Simulation summary

compound  space group  method  bulk modulus [GPa]  lab value
tetragonal N₃TiZr₂  I4/mmm, #139  PET-OMAD-S (machine-learned potential)  238  -
rock salt stannous telluride  -  PBEsol  48  bulk modulus = 43.5 GPa (cubic, 300 K)
Cd4Te3Se  Cm  PET-OMAD-S (machine-learned potential)  42  -
tetragonal HfMo₂N₄Zr  P4/mmm, #123  PBEsol  310  -